| formula | case | theory | remark | minimum adsorbate–surface N–Rh distance [Å] |
|---|---|---|---|---|
| nitrogen adatom on oxygen-precovered rhodium (111) (9.9 × 10¹⁴ O atoms/cm²) | in-plane cell area 1.01 nm² | rev-vdW-DF2 | the layer rearranges into a higher form than its reference, and a lower one may exist; the search may have missed a lower arrangement of the layer | 1.87 |